With r2SCAN-L, we obtain for Hf3RuCu2 [P4/mmm] (remark: doubtful: it includes the strain energy of another functional's geometry) an E<sub>form</sub> of -0.3 eV/atom.
Calculations on Ni<sub>2</sub>GeS<sub>4</sub> [Fd-3m] with hybrid DFT (HSE06) yield a theoretical band gap E<sub>g</sub> of 0.0 eV.
With PET-OMat-S (machine-learned potential), we obtain for La3Pt2NiIn3 [P-62m] (remark: without LO-TO splitting) a maximum zone-center phonon frequency (no LO-TO splitting) of 167 1/cm.
With hybrid DFT (HSE06), we obtain for the (10-10) face of ZrNi<sub>3</sub>Zn<sub>2</sub> [P-3m1] (7.2 Å thick) an E<sub>vac</sub> − E<sub>F</sub> of 3.5 eV.
With DFT (PBEsol), we obtain for TiTa<sub>5</sub>W<sub>6</sub> [Immm] an average DOS within approximately ±0.4 eV of the Fermi level of 0.873 states/eV per atom, a Hill shear modulus of 75.42 GPa, an E<sub>VRH</sub> of 205.7 GPa, a ν<sub>VRH</sub> of 0.363, a v<sub>L</sub> (polycrystal) of 4.499 km/s and a transverse elastic wave velocity in the polycrystal of 2.083 km/s.
With HISS, we obtain for Ti2CrMoC4 [P-1] an average DOS within approximately ±0.4 eV of the Fermi level of 0.151 states/eV per atom and a maximum atom-resolved spin moment of 2.446 μB.
Calculations on the (11-20) face of SrIn<sub>2</sub>N<sub>2</sub> [P6<sub>3</sub>/mmc] (3.5 Å thick) with DFT (r2SCAN) yield a VBM depth below vacuum of 3.1 eV.
Calculations on a neutral La vacancy in MgLaCu [P-62m] (27-atom cell, from the pure elements) with N12 (remark: doubtful: it includes the strain energy of another functional's geometry) yield a defect formation energy of 2.8 eV.
Calculations on a strontium dopant on a barium site (Sr<sub>Ba</sub>) (site 1 of 2) in 6H-barium ruthenate [P6<sub>3</sub>/mmc] (1 of 6 replaced) with HISS yield an average DOS within approximately ±0.4 eV of the Fermi level of 0.187 states/eV per atom.
With SG4, we obtain for Ta2PtCoCu2Al2 [P-4m2] an average DOS within approximately ±0.4 eV of the Fermi level of 0.380 states/eV per atom.
Calculations on a fluorine dopant on an oxygen site (F<sub>O</sub>) (site 8 of 8) in HfNbTi<sub>2</sub>O<sub>8</sub> [Pmm2] (1 of 16 replaced) with SevenNet-l3i5 (machine-learned potential) yield a substitutional energy of -0.1 eV.
Calculations on the (100) face of Hg<sub>3</sub>STe<sub>2</sub> [Imm2] (8.9 Å thick) with hybrid DFT (HSE06) yield a theoretical band gap E<sub>g</sub> of 1.4 eV.
Calculations on a neutral germanium vacancy defect (Vac<sub>Ge</sub>) in Zr<sub>3</sub>Ge<sub>2</sub>SiN<sub>8</sub> [Imm2] (28-site supercell) with DFT (r2SCAN) (remark: doubtful: the cell, or its vacuum, may be too small for this result) yield a mean radial displacement of the defect's first coordination shell (positive outward) of 0.542 Å and a largest displacement of a host atom of 0.751 Å.
With DFT-LDA, we obtain for the (100) surface of Be2SnSiP4 [I-4] (10.5 Å film) an electron affinity of 4.9 eV.
Calculations on the (100) face of NdCoSb<sub>2</sub> [P4/nmm] (4.3 Å thick) with mTASK yield an average DOS within approximately ±0.2 eV of the Fermi level of 0.864 states/eV per atom, a near-E<sub>F</sub> spin polarization of 64.48 % and a maximum atom-resolved spin moment of 3.112 μB.
Calculations on the (10-11) face of Pd<sub>2</sub>Ni<sub>3</sub> [R-3m] (6.8 Å thick) with DFT (r2SCAN) yield an E<sub>vac</sub> − E<sub>F</sub> of 4.7 eV.